Within r²SCAN, PdGe2 (Pnnm) is found to have a bulk modulus of 113 GPa.
Within r²SCAN, La27Pt17Sn (P1) is found to have a bulk modulus of 61 GPa.
Within r²SCAN+rVV10, Sr19In8N7 (Fm-3m) is found to have a bulk modulus of 42 GPa.
orthorhombic KMgCl3 was studied in r²SCAN+rVV10, where its bulk modulus equals 28 GPa.
Within r²SCAN, SrMgO2 (P4/mmm) is found to have a bulk modulus of 114 GPa.
Within r²SCAN, AcGe2 (I41/amd) is found to have a bulk modulus of 66 GPa.
RbLi3Se2 (C2/m) was studied in r²SCAN+rVV10, where its bulk modulus equals 23 GPa.
Within r²SCAN+rVV10, AgCdInSe3 (Cc) is found to have a bulk modulus of 53 GPa.
ZrPd3 (Pm-3m) was studied in r²SCAN, where its bulk modulus equals 187 GPa.
DySbTe2Se (R3m) was studied in r²SCAN+rVV10, where its bulk modulus equals 37 GPa.
Within r²SCAN, ThPdSi (P63mc) is found to have a bulk modulus of 128 GPa.
HgPt2S3 (R-3m) was studied in r²SCAN+rVV10, where its bulk modulus equals 46 GPa.
Within r²SCAN, Ba5CrN5 (C2/m) is found to have a bulk modulus of 36 GPa.
VAlB (Cmcm) was studied in r²SCAN, where its bulk modulus equals 183 GPa.
Within r²SCAN, CoIr2Te6 (C2/m) is found to have a bulk modulus of 48 GPa.
N4S4O2 (P21/c) was studied in r²SCAN+rVV10, where its bulk modulus equals 14 GPa.
Within r²SCAN, TiTa2Nb2 (I4/mmm) is found to have a bulk modulus of 158 GPa.
Sr3Zn2Ga (C2/c) was studied in r²SCAN, where its bulk modulus equals 28 GPa.
Ta2VB4 (Immm) was studied in GGA-PBEsol, where its bulk modulus equals 298 GPa.
Within r²SCAN, ScIrAl5 (P4/mmm) is found to have a bulk modulus of 114 GPa.
Within r²SCAN+rVV10, ordered Mg0.25Cd0.75Se (Pmn21) is found to have a bulk modulus of 53 GPa.
Within r²SCAN, Sc2RuSi2 (C2/m) is found to have a bulk modulus of 129 GPa.
Within r²SCAN, TaO(AsO4) (Pnma) is found to have a bulk modulus of 122 GPa.
Within r²SCAN, Sc2Mg2Ti (I4/mmm) is found to have a bulk modulus of 53 GPa.